a freestanding ZrO<sub>2</sub> membrane with (010) faces and 6 cation layers, derived from the polar oIII polymorph (Pca2_1) (c-axis polarization, 4 H<sub>2</sub>O added to each side of the slab, in-plane cell area 27 Å²) was studied in one-shot HSE06 on r2SCAN+rVV10 orbitals and geometries (remark: not checked against measurements), where its energy relative to the bulk monoclinic (P21/c) phase and free H2O at 0 K equals -118.3 meV per cation.